1. a-InGaZnO4 (low density, 4.75 g/cc), O atom (bonded to 2 In, 1 Ga and 1 Zn; 2.95 Å from the defect) at an O vacancy holding one H (charge +1; as H on metal; the missing O was bonded to 2 In and 1 Ga; nearest metals Ga at 1.9 Å, In at 2.1 Å, In at 2.5 Å, Ga at 3.3 Å and In at 3.7 Å): HSE06 on r2SCAN geometries (remark: such values missed their lab check; a learned potential made the glass) nuclear quadrupole coupling constant C_Q of ¹⁷O 2.29 MHz